Ge (germanium), sulfur-antimony pair (S_Ge–Sb_Ge), at the measured lattice, charge +1, atom: Ge with 1 S at 2.39 Å and 3 Ge at 2.44 to 2.47 Å, 2.4 Å from the defect by r2SCAN ΔSCF (remark: such values missed their lab check; one k-point can split like atoms by about 0.3 eV; less sure, as charge may have moved towards the hole) → Ge 2p XPS chemical shift relative to the defect-free host 0.71 eV, final-state contribution to the Ge 2p core-level shift relative to the perfect crystal 0.01 eV
cubic yttrium(III) oxide, fluorine-germanium pair (F_O–Ge_Y), charge +2, on the Y site with 6 O at 2.25 to 2.33 Å, atom: Ge with 4 O at 1.80 to 1.83 Å, part of the defect by HSE06 ΔSCF on r2SCAN geometries (remark: such values missed their lab check) → Ge 2p BE shift referenced to the germanium-on-yttrium defect with charge +1 0.28 eV
SiO2/Si0.25Ge0.75(001) with the substrate at its relaxed lattice constant, Ge atom (bonded to 2 Si at 2.42 to 2.48 Å and 1 Ge at 2.51 Å; 0.0 Å from the defect's centre; 0.9 Å into the Si0.25Ge0.75 from the interface) at a Ge dangling bond (backed by two Si and one Ge) (charge -1; 0.9 Å into the Si0.25Ge0.75 from the interface) in a stack by PBEsol ΔSCF on HSE06 geometries (remark: atoms' shifts narrowly missed their lab check; one small model of the interface; the alloy is an ordered stand-in) → ΔBE (Ge 2p, same atom, with defect minus without) -1.07 eV, initial-state Ge 2p binding energy shift relative to the same atom in the defect-free structure -0.96 eV, contribution of final-state screening to the germanium 2p XPS shift compared with the same atom without the defect -0.11 eV
SiO2 on Si0.75Ge0.25(001) pseudomorphic to Si, Ge atom (bonded to 3 Si at 2.38 to 2.41 Å and 1 Ge at 2.43 Å; 4.8 Å from the defect's centre; 6.2 Å into the Si0.75Ge0.25 from the interface) at interstitial H (charge -1; 8.7 Å into the Si0.75Ge0.25 from the interface) in a stack by HSE06 ΔSCF (remark: atoms' shifts narrowly missed their lab check; one small model of the interface; the alloy is an ordered stand-in) → ΔBE (Ge 2p, same atom, with defect minus without) -0.39 eV